| compound | space group | case | functional | remark | result |
|---|---|---|---|---|---|
| ordered Mg0.25Zn0.75Se | P-43m, no. 215 | Pd_i defect, atomically ordered alloy | r2SCAN with HSE06 band edges | a lower state may be missing; a charge may not be stable | highest stable charge q 2 e |
| yttrium aluminum garnet (Al5O12Y3) | - | Sr_Y defect | hybrid DFT (HSE06) | a charge may not be stable; a further charge may be stable; not checked against measurements | highest stable charge q 1 e |
| zinc-blende BN | - | Bi_B defect | DD-RSH-CAM | - | highest stable charge q 2 e; lowest charge state that is stable 0.00 e |
| luzonite Ga0.75Al0.25As | - | Ge_As defect, atomically ordered alloy | DD-RSH-CAM | this method missed its lab check | highest stable charge q 0.00 e; lowest charge state that is stable -1 e |
| zinc-blende CdS | F-43m | Pt on Cd's site | DD-RSH-CAM | - | highest stable charge q 1 e; lowest charge state that is stable -1 e |
| ordered Ga0.25Al0.75P | P-43m, no. 215 | K_Al defect, atomically ordered alloy | hybrid DFT (HSE06) | a charge may not be stable | highest stable charge q 3 e |
| ordered Mg0.125Zn0.875Se | F-43m, no. 216 | C_i defect, atomically ordered alloy | hybrid DFT (HSE06) | a lower state may be missing; a charge may not be stable; this method missed its lab check | highest stable charge q 3 e; lowest charge state that is stable -2 e |